{"formula": "clean (111) face of CoSi₂ exposing a Si-Co-Si triple layer", "case": "reaction Ru(tmm)(CO)3 → Ru(tmm)(CO)2* + CO* (Ru(tmm)(CO)3 = tricarbonyl(trimethylenemethane)ruthenium) at a full inhibitor layer of (dimethylamino)trimethylsilane (bound by SiMe3(NMe2) → SiC5H14N* + H*; 2.7 per nm²), 1.10 nm² cell, gas at 10 Pa", "xc": "transition-state theory on optB88-vdW//r²SCAN+rVV10", "remark": "not checked against measurements; a higher saddle may lie on the way; a spectator ligand has slipped on or left its metal; from a constrained structure, not a true saddle; the product can fall back, so it assumes a further step that takes 1 s; the top may be a constrained point on the way into the layer; with estimated vibrations", "log10 of the net rate per site in s⁻¹, ignoring competing reactions (150 °C)": -37.7, "log10 of the net rate per site in s⁻¹, ignoring competing reactions (250 °C)": -33.5, "log10 of the net rate per site in s⁻¹, ignoring competing reactions (350 °C)": -30.7}
{"formula": "clean W(110)", "case": "reaction Hf(NMe2)4 → C8H23HfN4* + H* (by C-H scission; Hf(NMe2)4 = tetrakis(dimethylamido)hafnium) at a full inhibitor layer of pinacolborane (bound by HBpin → BC6H12O2* + ½ H2; 2.7 per nm²), less one molecule per cell,, 1.48 nm² cell", "xc": "rev-vdW-DF2//r²SCAN+rVV10", "remark": "not checked against measurements; other bonds change too", "reaction energy (from the separated reactants to the adsorbed products) [eV]": -1.56}